DFT results

tetragonal AlRh2Ni (P4/mmm)
functional: PBEsol
density of states within about 0.4 eV of the Fermi energy: 1.006 states/eV per atom
Γ-point frequency of the computational cell's topmost phonon branch: 365.8 cm-1